Calculations on a Si atom (bonded to 1 O at 1.60 Å, 2 N at 1.72 to 1.76 Å and 1 Si at 2.59 Å; 1.4 Å from the defect's centre; 1.6 Å into the amorphous Si2N2O from the interface) at an O vacancy (charge 0; 2.8 Å into the amorphous Si2N2O from the interface) in a stack of Si2N2O on Si(001) with HSE06 ΔSCF (remark: atoms' shifts narrowly missed their lab check; one small model of the interface; the frozen core made Si's shifts 12% too large in test molecules; includes this model's interface dipole) yield a silicon 2p core-electron binding energy relative to its average inside the Si with the defect absent of 2.43 eV.
Calculations on a Si atom (bonded to 3 N at 1.70 to 1.71 Å and 1 Sb at 2.62 Å; bonded to the added Sb; 4.7 Å into the amorphous Si3N4 from the other interface) at a Si dangling bond (backed by three N) with Sb in place of the Si (charge -2; 6.5 Å into the amorphous Si3N4 from the interface) in a stack of SiO2 on Si3N4 with PBEsol ΔSCF on HSE06 geometries (remark: atoms' shifts narrowly missed their lab check; one small model of the interface; the defect has rebonded away from its first site; the frozen core made Si's shifts 12% too large in test molecules) yield a core-level shift (CLS) of Si 2p from its mean binding energy inside the pristine (defect-free) amorphous Si3N4 of -2.27 eV, an initial-state contribution to the Si 2p core-level shift relative to the mean line position inside defect-free amorphous Si3N4 of -1.85 eV and a total minus initial-state Si 2p BE shift, both measured from the mean line inside the amorphous Si3N4 with the defect absent of -0.42 eV.
With r²SCAN ΔSCF on HSE06 geometries, we obtain for a Si atom (bonded to 4 N at 1.70 to 1.78 Å; 3.4 Å from the defect's centre; 3.2 Å into the amorphous Si3N4 from the interface at the N face (000-1) of GaN) at an N vacancy (charge +1; 4.0 Å into the amorphous Si3N4 from the interface at the N face (000-1) of GaN) in a stack of Si3N4/GaN (polar faces) (remark: atoms' shifts narrowly missed their lab check; one small model of the interface; the frozen core made Si's shifts 12% too large in test molecules) an E_B(Si 2p, with defect) − E_B(Si 2p, same atom without defect) of 1.01 eV.